Intact adsorbed MeOH on bare Mo(110) surface (coverage 0.89 × 10¹⁴ cm⁻²) was studied in r2SCAN on r2SCAN+rVV10 geometries (remark: at best metastable, as a reacted form is lower), where its surface work function in the presence of the adsorbate equals 3.91 eV.